Computed values

* Rh(001)/polar orthorhombic hafnia-type HfO₂(100) interface: r²SCAN+rVV10 with HSE06 band edges Schottky barrier height for electrons 2.49 eV